diffusion Monte Carlo on cohesion (with LDA's fixed nodes, against r²SCAN) predicts that beta-silicon nitride has a diffusion Monte Carlo correction to the cohesive energy of 0.08 eV per atom. diffusion Monte Carlo on cohesion (with LDA's fixed nodes, against r²SCAN) predicts that Cs$_{2}$IF [R$\bar{3}$m] has a diffusion Monte Carlo correction to the cohesive energy of 0.12 eV per atom. diffusion Monte Carlo on cohesion (with LDA's fixed nodes, against r²SCAN) gives aluminum nitride [F$\bar{4}$3m] a diffusion Monte Carlo correction to the cohesive energy of -0.02 eV per atom. diffusion Monte Carlo on cohesion (with LDA's fixed nodes, against r²SCAN+rVV10) gives SbBr2Cl9 [P-1] a diffusion Monte Carlo correction to the cohesive energy of -0.14 eV per atom. diffusion Monte Carlo on cohesion (with LDA's fixed nodes, against r²SCAN) gives cristobalite-type boron arsenate a diffusion Monte Carlo correction to the cohesive energy of 0.07 eV per atom. diffusion Monte Carlo on cohesion (with LDA's fixed nodes, against r²SCAN+rVV10) predicts that β-tellurium dioxide has a diffusion Monte Carlo correction to the cohesive energy of -0.32 eV per atom. diffusion Monte Carlo on cohesion (with LDA's fixed nodes, against r²SCAN) predicts that Be2PCl [I-42d] has a diffusion Monte Carlo correction to the cohesive energy of -0.20 eV per atom. diffusion Monte Carlo on cohesion (with LDA's fixed nodes, against r²SCAN) gives Al3BC3 [P63/mmc] a diffusion Monte Carlo correction to the cohesive energy of -0.04 eV per atom.